First-principles data

## amorphous HfO2 with 6.7 OH per nm², carrying the product of WCl5 → WCl4* + Cl*, H2 adsorbed, 1.19 nm² cell, gas at 10 Pa
transition-state theory on ωB97M-V//r2SCAN+rVV10 results
remark: not checked against measurements; one patch of a glass that a learned potential made
lg θeq for molecular adsorption at 250 °C, with no reactions considered: -8.1

## TiN(111) capped with a complete F layer in place of the next N layer, tetrakis(dimethylamido)hafnium adsorbed, 10 Pa gas pressure, 0.93 nm² cell
transition-state theory on r2SCAN+rVV10 results
remark: not checked against measurements
lg θeq for molecular adsorption at 250 °C, with no reactions considered: -9.9

## bare RuO₂(110) surface, HfCl4 adsorbed on a full inhibitor layer of aniline (bound by aniline → C6H6N* + H*; 1.7 per nm²), less one molecule per cell,, 10 Pa gas pressure, 1.18 nm² cell
transition-state theory on r2SCAN+rVV10 results
remark: not checked against measurements; r2SCAN+rVV10's magnetism here may be an artefact; with estimated vibrations
lg θeq for molecular adsorption at 250 °C, with no reactions considered: 0.0

## clean Cu(111), HfCl4 adsorbed on a full inhibitor layer of phenylphosphonic acid (bound by PhPO3H2 → PC6H6O3* + ½ H2; 4.7 per nm²), 10 Pa gas pressure, 1.48 nm² cell
transition-state theory on rev-vdW-DF2//r2SCAN+rVV10 results
remark: not checked against measurements; with estimated vibrations
lg θeq for molecular adsorption at 250 °C, with no reactions considered: -10.4

## non-crystalline SiO₂ with 4.1 surface OH groups per square nanometer, MoO2Cl2 adsorbed on a full inhibitor layer of phenylphosphonic acid (bound by PhPO3H2 + OH* → PC6H6O3* + H2O; 3.4 per nm²), 10 Pa gas pressure, 1.45 nm² cell
transition-state theory on r2SCAN+rVV10 results
remark: not checked against measurements; one patch of a glass that a learned potential made; the slab has a lower form; with estimated vibrations
lg θeq for molecular adsorption at 400 °C, with no reactions considered: -6.1

## amorphous MoO₃ with an OH density of 4.1 nm⁻², as a model of native Mo oxide, MoO2Cl2 adsorbed on a full inhibitor layer of acetic acid (bound by AcOH + OH* → C2H3O2* + H2O; 4.1 per nm²), less one molecule per cell,, 10 Pa gas pressure, 1.46 nm² cell
transition-state theory on optB88-vdW//r2SCAN+rVV10 results
remark: not checked against measurements; a structure isn't fully relaxed; one patch of a glass that a learned potential made; the reference layer relaxed to a lower form; with estimated vibrations
lg θeq for molecular adsorption at 400 °C, with no reactions considered: -9.1

## clean Ir(111), bis(ethylcyclopentadienyl)ruthenium adsorbed on a full inhibitor layer of (dimethylamino)trimethylsilane (bound by SiMe3(NMe2) → SiC5H14N* + ½ H2; 1.9 per nm²), less one molecule per cell,, 10 Pa gas pressure, 1.59 nm² cell
transition-state theory on rev-vdW-DF2//r2SCAN+rVV10 results
remark: not checked against measurements; with estimated vibrations
lg θeq for molecular adsorption at 250 °C, with no reactions considered: -4.4

## clean W(110), MoO2Br2 adsorbed on a full inhibitor layer of butanethiol (bound by BuSH → C4H9S* + ½ H2; 6.1 per nm²), less one molecule per cell,, 10 Pa gas pressure, 1.48 nm² cell
transition-state theory on optB88-vdW//r2SCAN+rVV10 results
remark: not checked against measurements; it binds more strongly between the inhibitors; the adsorbed precursor is ionized, so this holds only at about one per cell; the reference layer relaxed to a lower form; with estimated vibrations
lg θeq for molecular adsorption at 400 °C, with no reactions considered: -5.6

## distorted cubic TaN(100), bare, HfCl4 adsorbed on a full inhibitor layer of (dimethylamino)trimethylsilane (bound by SiMe3(NMe2) → SiC5H14N* + ½ H2; 1.9 per nm²), 10 Pa gas pressure, 1.54 nm² cell
transition-state theory on optB88-vdW//r2SCAN+rVV10 results
remark: not checked against measurements; its electronic state is in doubt; the ideal slab's distortion is peculiar to this cell; with estimated vibrations
lg θeq for molecular adsorption at 250 °C, with no reactions considered: 0.0

## clean Ru(0001), tricarbonyl(trimethylenemethane)ruthenium adsorbed on a full inhibitor layer of (dimethylamino)trimethylsilane (bound by SiMe3(NMe2) → SiC5H14N* + ½ H2; 1.9 per nm²), 10 Pa gas pressure, 1.57 nm² cell
transition-state theory on optB88-vdW//r2SCAN+rVV10 results
remark: not checked against measurements; it binds more strongly between the inhibitors; with estimated vibrations
lg θeq for molecular adsorption at 250 °C, with no reactions considered: -9.2

## amorphous WO₃ surface bearing 4.1 OH groups per square nanometer, a model of the native oxide on W metal, tricarbonyl(trimethylenemethane)ruthenium adsorbed on a full inhibitor layer of 3-hexyne (bound by hexyne + H* → C6H11*; 2.7 per nm²), 10 Pa gas pressure, 1.46 nm² cell
transition-state theory on optB88-vdW//r2SCAN+rVV10 results
remark: not checked against measurements; one patch of a glass that a learned potential made; with estimated vibrations
lg θeq for molecular adsorption at 250 °C, with no reactions considered: -6.0

## clean Mo(110), AlCl3 adsorbed on a full inhibitor layer of butanethiol (bound by BuSH → C4H9S* + ½ H2; 5.9 per nm²), 10 Pa gas pressure, 1.54 nm² cell
transition-state theory on rev-vdW-DF2//r2SCAN+rVV10 results
remark: not checked against measurements; with estimated vibrations
lg θeq for molecular adsorption at 250 °C, with no reactions considered: -8.8

## non-crystalline Al₂O₃ with 7.2 surface OH groups per square nanometer, MoO2Cl2 adsorbed on a full inhibitor layer of (dimethylamino)dimethyl(3,3,3-trifluoropropyl)silane (bound by SiMe2(C2H4CF3)(NMe2) + H* → SiC5H10F3* + C2H7N; 1.8 per nm²), less one molecule per cell,, 10 Pa gas pressure, 1.11 nm² cell
transition-state theory on ωB97M-V//r2SCAN+rVV10 results
remark: not checked against measurements; one patch of a glass that a learned potential made; the slab has a lower form; with estimated vibrations
lg θeq for molecular adsorption at 400 °C, with no reactions considered: -2.8

## hydroxylated wurtzite ZnO(0001), with 5.6 bridging OH per nm², MoO2Cl2 adsorbed on a full inhibitor layer of (dimethylamino)trimethylsilane (bound by SiMe3(NMe2) + H* → SiC3H9* + C2H7N; 2.8 per nm²), less one molecule per cell,, 1.44 nm² cell, gas at 10 Pa
transition-state theory on rev-vdW-DF2//r2SCAN+rVV10 results
remark: not checked against measurements; the polar slab has an unscreened field; with estimated vibrations
lg θeq for molecular adsorption at 400 °C, with no reactions considered: -0.3

## Si(100)-(2×1), with one H on each dimer atom, carrying the product of RuO4 → RuO3* + O* (with further changes of bonds, opening one of the surface's Si-Si bonds, with one of its O inserted into a bond of the surface), H2 adsorbed, 1.18 nm² cell, gas at 10 Pa
transition-state theory on r2SCAN+rVV10 results
remark: not checked against measurements; the precursor's own reaction is doubtful; the reference surface relaxed to a lower form
lg θeq for molecular adsorption at 250 °C, with no reactions considered: -7.5

## β-Si3N4(0001) with 6.0 OH and 6.0 NH per nm², carrying the product of O-H* + Ru(dmpd)2 → O-Ru(dmpd)* + Hdmpd, H2 adsorbed, 10 Pa gas pressure, 1.50 nm² cell
transition-state theory on r2SCAN+rVV10 results
remark: not checked against measurements; the precursor's own reaction is doubtful; the slab has a lower form
lg θeq for molecular adsorption at 250 °C, with no reactions considered: -8.5

## clean Co(0001), tricarbonyl(1,3-cyclohexadiene)ruthenium adsorbed, 10 Pa gas pressure, 0.84 nm² cell
transition-state theory on optB88-vdW//r2SCAN+rVV10 results
remark: not checked against measurements
lg θeq for molecular adsorption at 250 °C, with no reactions considered: 0.0

## OH-terminated hexagonal La₂O₃(0001) at a coverage of 10.0 OH nm⁻², HfCl4 adsorbed on a full inhibitor layer of butanethiol (bound by BuSH + OH* → C4H9S* + H2O; 5.8 per nm²), less one molecule per cell,, 10 Pa gas pressure, 1.20 nm² cell
transition-state theory on rev-vdW-DF2//r2SCAN+rVV10 results
remark: not checked against measurements; the slab has a lower form; the surface has many forms, and lower ones may exist; with estimated vibrations
lg θeq for molecular adsorption at 250 °C, with no reactions considered: -8.7

## clean Rh(111), MoF6 adsorbed, 10 Pa gas pressure, 0.99 nm² cell
transition-state theory on r2SCAN+rVV10 results
remark: r2SCAN+rVV10's magnetism here may be an artefact
lg θeq for molecular adsorption at 250 °C, with no reactions considered: 0.0

## wurtzite CoO(0001) with 5.7 bridging OH per nm² (a model of native cobalt oxide), HfCl4 adsorbed on a full inhibitor layer of 3-hexyne (bound by hexyne + H* → C6H11*; 2.8 per nm²), less one molecule per cell,, 10 Pa gas pressure, 1.40 nm² cell
transition-state theory on optB88-vdW//r2SCAN+rVV10 results
remark: not checked against measurements; this method nearly closes the oxide's gap; with estimated vibrations
lg θeq for molecular adsorption at 250 °C, with no reactions considered: 0.0

## amorphous TiO₂ carrying chemisorbed O-Mo(PhEt)(PhEt·H)* (from Mo(PhEt)2 + O-H*, H added to one PhEt), 4.1 OH per nm², H2 adsorbed, 10 Pa gas pressure, 1.46 nm² cell
transition-state theory on optB88-vdW//r2SCAN+rVV10 results
remark: not checked against measurements; one patch of a glass that a learned potential made; the precursor's own reaction is doubtful
lg θeq for molecular adsorption at 250 °C, with no reactions considered: -6.7

## bare CoSi₂(111) with the surface stacking sequence Si/Co/Si, HfCl4 adsorbed on a full inhibitor layer of butanethiol (bound by BuSH → C4H9S* + H*; 3.6 per nm²), 10 Pa gas pressure, 1.10 nm² cell
transition-state theory on rev-vdW-DF2//r2SCAN+rVV10 results
remark: not checked against measurements; with estimated vibrations
lg θeq for molecular adsorption at 250 °C, with no reactions considered: -9.9

## hydroxylated ZrO₂(1̄11) in the monoclinic phase, with 4.5 bridging OH/nm², HfCl4 adsorbed on a full inhibitor layer of acetic acid (bound by AcOH + OH* → C2H3O2* + H2O; 4.5 per nm²), less one molecule per cell,, 10 Pa gas pressure, 1.33 nm² cell
transition-state theory on HSE06-D3(BJ)//r2SCAN+rVV10 results
remark: not checked against measurements; with estimated vibrations
lg θeq for molecular adsorption at 250 °C, with no reactions considered: 0.0